crystal & symmetry & case & functional & lattice constant a [angstrom] & cell length b [angstrom] & cell length c [angstrom] & average distance from the dopant site to its 8 nearest neighbors [angstrom] & relative change in volume per atom [%] \\
\hline
monoclinic HfS3 & P21/m, #11 & Al_Hf, 1 out of 8 & r²SCAN+D3(BJ) & 5.074 & 3.605 & 9.086 & 2.704 & 1.249 \\